Crystal; Case; Functional; Remark; Energy barrier to the tetragonal phase [meV per formula unit]
polar o-ZrO2 co-doped with cation-site Al (6.25%) and anion-site Cl (3.12%); zero stress, single Zr30Al2O62Cl2 SQS, homogeneous polarization switching via the tetragonal phase; HSE06 on r2SCAN+rVV10 geometries; "not checked against measurements; the reversed state isn't stable"; 25.3
polar orthorhombic (Pca21) Hf0.5Zr0.5O2 with Y on 12.5% of the cation sites and compensating vacancies on 3.12% of the O sites; (111) film at -2% biaxial strain, one quasi-random Hf14Zr14Y4O62 cell, uniform polarization reversal through the tetragonal structure; HSE06 on r2SCAN+rVV10 geometries; "not checked against measurements; the tetragonal structure is distorted; the reversed state isn't stable"; 27.1